First-principles data

| Compound | Symmetry | Functional | ΔE$_f$ [eV/atom] |
|---|---|---|---|
| GaAl2As3 | Imm2 | r2SCAN | -0.6 |